When Co2Pt4AuCu in P4mm is calculated with DFT-PBEsol, the net magnetic moment μ is 0.62 μB/atom. When VCo2Pb in I4/mmm, #139 (lattice fixed to that of VCo2Ge) is calculated with DFT-HSE06, the net magnetic moment μ is 0.75 μB/atom. We ran HSEsol on alpha-MnSO4 and found that its net magnetic moment μ is 0.83 μB/atom. We ran DFT (LDA) on gamma′-AlCo3 (+3% isotropic strain within the (001) plane) and found that its net magnetic moment μ is 0.88 μB/atom.